Simulation summary

SiSn in Pm-3m, cubic by r²SCAN → computed electronic band gap 0.00 eV
WMoO6, 2D form by PBE → directionally averaged hole effective mass (harmonic mean) 1.240 m_0
Li2NbVF6 in R3 by r²SCAN (remark: doubtful) → directionally averaged hole effective mass (harmonic mean) 2.946 m_0
Zr2TiPdSi4 in Pm, monoclinic, -2.4% biaxial strain in the (010) plane by SCAN → mean density of states in a window of roughly ±0.2 eV centred on EF 0.416 states/eV per atom
Sn2HfTiO6 in P4/mmm, tetragonal by PBEsol → a-axis length 4.020 Å, c 7.951 Å, mass per unit volume 7.233 g/cc, average nearest-neighbor distance ⟨dNN⟩ 2.126 Å
TaSbO5 in Pm, monoclinic, +3.6% uniaxial strain along [010], other dimensions held by HSE06@PBE → computed Eg^dir 2.594 eV
Ge2SSe, 2D form, +2.4% biaxial strain in its plane by WC → computed electronic band gap 1.48 eV
Pb2LaNbO6 in Pmm2, -1% uniaxial strain along [001] by PBE → strain energy 0.197 meV/atom, σ (uniaxial, tension positive) -0.344 GPa
GaSe, sheet, +1% biaxial strain in its plane by HSE06 → computed Eg^dir 2.913 eV
Pb2HfSnO6 in P4mm, tetragonal by MACE-MPA-0 (machine-learned potential) (remark: without LO-TO splitting) → maximum zone-center phonon frequency (no LO-TO splitting) 710 cm^-1
BiNbTe2 in P-3m1, trigonal by PET-OMAD-S (machine-learned potential) → c11 91.11 GPa, c12 39.28 GPa, c13 20.07 GPa, c33 71.75 GPa, c44 -8.11 GPa
AlInN2 in P4/nmm, tetragonal by r²SCAN → computed electronic band gap 2.17 eV; vs measured: Al0.5In0.5N (alloy, wurtzite, P63mc): optical gap 2.56 eV (film, sputtered on sapphire, degenerate n-type 10^20-10^21 cm-3, Burstein-Moss shifted)
Li2ZnSnS4 in I-42m, tetragonal, +1.5% uniaxial strain along [100], other dimensions held by PBE → strain energy 0.915 meV/atom, σ (uniaxial, tension positive) 0.880 GPa
HfSnS4 in P2_1/c, monoclinic by PBE → formation energy per atom -0.81 eV per atom
HfSTe, 2D form, +0.75% biaxial strain in its plane by PBEsol → lowest zone-centre optic mode frequency (negative when imaginary) 71.45 cm^-1
SnGe in Pmma, orthorhombic, -1.6% uniaxial strain along [100] by PET-OMAD-S (machine-learned potential) → mean atomic volume 28.4 Å^3/atom
germanium carbide (GeC) in P3m1, trigonal, -4.5% biaxial strain in the (0001) plane by r²SCAN → effective mass of electrons 0.65 m_0
TiMoNi2Si4 in P2/m, monoclinic by r²SCAN → mean density of states in a window of roughly ±0.2 eV centred on EF 0.467 states/eV per atom
Hf2ZrTiO8 in Pmm2 by MACE-MPA-0 (machine-learned potential) → mean atomic volume 11.2 Å^3/atom
TaNb4VN6 in P4/mmm, tetragonal by TPSS → mean density of states in a window of roughly ±0.4 eV centred on EF 0.497 states/eV per atom, degree of spin polarisation around EF 8.85 %, maximum local spin moment 1.153 μ_B
rhombohedral BiAlO3 by HSE06@PBE → computed electronic band gap 4.24 eV
B2 nickel monoaluminide, -0.8% biaxial strain in the (110) plane by PBEsol → mass per unit volume 6.128 g/cc, average nearest-neighbor distance ⟨dNN⟩ 2.459 Å, distance from aluminum to the closest atom in its first coordination shell 2.459 Å, first-shell Al bond distance (max.) 2.482 Å, lattice strain perpendicular to the (110) planes 0.554 %; vs measured: unstrained NiAl (B2, Pm-3m): density 5.9 g/cm³ (approximate)
CsRbBi2F8 in P2/m, monoclinic by PBEsol (remark: without LO-TO splitting) → maximum zone-center phonon frequency (no LO-TO splitting) 421 cm^-1
wurtzite cadmium monosulfide, +1.5% biaxial strain in the (0001) plane, other dimensions held by PBE → strain energy 4.348 meV/atom, avg. in-plane stress (+ = tension) 1.722 GPa
MgZn2O3 in P3m1, trigonal, -3% biaxial strain in the (0001) plane, other dimensions held by CHGNet 0.3.0 (machine-learned potential) → lowest zone-centre optic mode frequency (negative when imaginary) 43.17 cm^-1
La2NiMnS6 in Fm-3m, cubic by PBEsol → mean atomic volume 18.4 Å^3/atom
YGa5N6 in P-3m1, trigonal by LDA → effective mass of electrons 0.24 m_0
elemental selenium (Se) in C2/m, monoclinic, at 1.5 GPa by PBE+D3(BJ) → ΔH relative to P3121 80.67 meV/atom
Ga3Al2Sb4As in R3m, rhombohedral by PET-OMAD-S (machine-learned potential) (remark: without LO-TO splitting) → maximum zone-center phonon frequency (no LO-TO splitting) 348 cm^-1
ZnCu2SnO4 in P4mm by rev-vdW-DF2 → formation energy per atom -0.92 eV per atom
ZnCdSeTe in P3m1, trigonal, +2% biaxial strain in the (11-20) plane by PBEsol → computed electronic band gap 0.00 eV
Ti3Co3GeSi2 in P-6, hexagonal, +2.4% uniaxial strain along [1-100], other dimensions held by PET-OMat-S (machine-learned potential) → strain energy 6.015 meV/atom, σ (uniaxial, tension positive) 5.974 GPa